Computed values

## BaBi3 [Pm-3m]
PBEsol+SOC results
λe-ph: 1.35
share of the total EPC constant due to the three lowest-frequency phonon branches: 57 %
critical temperature for superconductivity: 4.8 K
superconducting critical temperature Tc (anisotropic calculation): 4.8 K
McMillan Tc: 4.7 K
Tc^AD: 5.1 K
expt.: BaBi3 (tetragonal, P4/mmm): superconducting temperature 5.69 K

## HfZrO4 [P4/nbm]
DFT (r2SCAN) results
shortest Zr–O bond length: 2.05 Å
shortest Hf–O bond length: 2.20 Å

## Y3Ni4B4C3 [I4/mmm]
DFT (r2SCAN) results
remark: without LO-TO splitting
top zone-centre optical mode: 1276 1/cm

## beta-Ga2Se3 [Cc], conduction electrons
r2SCAN+SOC results
Seebeck coefficient α for a doping density of 1e+18/cm³ at 600 K: -385 uV/K
Seebeck coefficient α for a doping density of 1e+19/cm³ at 600 K: -205 uV/K
Seebeck coefficient α for a doping density of 1e+20/cm³ at 600 K: -120 uV/K

## Sr2ScGaO5 [Ima2], conduction electrons
r2SCAN+SOC results
Seebeck coefficient α for a doping density of 1e+18/cm³ at 900 K: -543 uV/K
Seebeck coefficient α for a doping density of 1e+19/cm³ at 900 K: -347 uV/K
Seebeck coefficient α for a doping density of 1e+20/cm³ at 900 K: -164 uV/K

## ordered Sr0.5Ca0.5F2 [R-3m]
DFT (r2SCAN) results
average vibrational frequency of the strontium atoms: 157 1/cm
average vibrational frequency of the calcium atoms: 213 1/cm
average vibrational frequency of the fluorine atoms: 260 1/cm

## AlCrSe3 [Pnma], at 600 K
DFT (r2SCAN) results
lattice thermal conductivity along the a axis: 3.1 W/mK
LTC along the b-axis: 11 W/mK
lattice thermal conductivity along the c axis: 3.2 W/mK

## LiScAs2O7 [C2]
DFT (r2SCAN) results
average volume per atom: 12.4 Å³ per atom

## PdSe6Br2 [P-1], holes
r2SCAN+SOC results
remark: The undoped crystal's own electrons and holes change the coefficient by 10 μV/K or more up to 10¹⁹ per cm³ at 900 K, and the second set's often at heavier doping and lower temperature too. Those values hang on the gap, and on giving electrons and holes the same relaxation time. r2SCAN usually makes a gap too narrow. HSE06 gives these bands a gap of 1.60 eV
peak relaxation-time-normalized power factor at 300 K: 5.4 ×10¹⁰ W/(m K² s)
peak relaxation-time-normalized power factor at 600 K: 14 ×10¹⁰ W/(m K² s)
peak relaxation-time-normalized power factor at 900 K: 22 ×10¹⁰ W/(m K² s)

## PtAuAl4 [P4/mmm]
PBEsol+SOC results
superconducting pairing gap: 0.021 meV
London penetration length: 33 nm
coherence length: 7000 nm
Sommerfeld constant γ including the electron-phonon factor (1 + λ): 6.9 mJ/(K² mol of formula units)
N_↑(EF) + N_↓(EF): 0.36 per eV per atom
plasma frequency: 7.0 eV

## chalcopyrite-type ZnSnP2
r2SCAN+SOC results
σaa/τ at zero doping and T = 900 K: 0.0036 ×10¹⁸ per Ω m s
c-axis electrical conductivity per relaxation time σ/τ of the undoped material at 900 K: 0.0033 ×10¹⁸ per Ω m s

## ZnC2O4·4H2O [P3121]
r2SCAN+rVV10 results
frequency of the highest phonon mode: 3686 1/cm
highest LO phonon frequency at Γ: 3686 1/cm
mean phonon frequency: 1004 1/cm
equivalent Debye temperature for the first phonon frequency moment: 1927 K
max. phononic bandgap width: 1554 1/cm
zero-point vibrational energy: 186.8 meV atom⁻¹

## C5H10N2O [Cc]
r2SCAN+rVV10 results
mass-specific isochoric heat capacity at 298 K: 1.36 kJ/(kg K)

## PtCr2O8 [C2/m]
r2SCAN and r2SCAN+rVV10 results
ion-clamped dielectric constant: 6.36
lattice contribution to the permittivity ε_latt: 2.41
RI: 2.52
linear birefringence: 0.661
optical reflectivity at photon energies below Eg: 0.187
αel: 21.1 Å³ per formula unit

## Ge3O4 [Pbam]
DFT (r2SCAN) results
1D u_rms(Ge) at 0 K: 0.039 Å
1D u_rms(O) at 0 K: 0.055 Å

## Y2Cu2O2TeSe [P4mm], conduction electrons
r2SCAN+SOC results
Seebeck coefficient α for a doping density of 1e+18/cm³ at 900 K: -602 uV/K
Seebeck coefficient α for a doping density of 1e+19/cm³ at 900 K: -408 uV/K
Seebeck coefficient α for a doping density of 1e+20/cm³ at 900 K: -248 uV/K
Seebeck coefficient α for a doping density of 1e+21/cm³ at 900 K: -155 uV/K